Simulation summary

At the HSE06 (partly with r²SCAN force constants) + T-matrix and Boltzmann transport level, the point defect Li_Ga in GaInO4Zn [R3m] (modeled as ordered, net charge -2 per defect, ignoring phonon scattering by free carriers, mean over all directions) (remark: the same calculation in r2SCAN missed its lab check on dopants that give free carriers; the defect's scattering is probably a little low; the real, disordered material conducts heat much less well) shows a lattice thermal conductivity at 300 K (1e17 defects/cm³) of 25.4 W/(m K), a lattice thermal conductivity at 300 K (1e18 defects/cm³) of 25.3 W/(m K), a lattice thermal conductivity at 300 K (1e19 defects/cm³) of 24.8 W/(m K), a lattice thermal conductivity at 300 K (1e20 defects/cm³) of 21.6 W/(m K) and a lattice thermal conductivity at 300 K (1e21 defects/cm³) of 12.9 W/(m K).

At the RPBE//r²SCAN+rVV10 level, the reaction Si* + CF3COOH(g) → Si(CF3COO)* + H* (on O) at a top Si atom (originally bonded to 4 O) on a-SiO2 with 1.4 free OH/nm² (surface unit cell of 1.45 nm²) (remark: not checked against measurements; one patch of a glass that a learned potential made; the site is in a strained three-membered ring; the surface is metastable, as it has a lower form) shows a reaction energy of the ligand's uptake of -0.46 eV.